First-principles data

Formula	Case	Method	new Ge-I bond length in the product [Å]	new Ge-H bond length in the product [Å]
Ge(100)-(2×1), with one H on each dimer atom	etch step (*Ge)2GeI2 + HI(g) → (*Ge)GeI3 + *GeH (HI breaking the Ge-Ge back bond; once the site has reacted with 1 HI), 1.28 nm² cell	r²SCAN+rVV10	2.58	1.54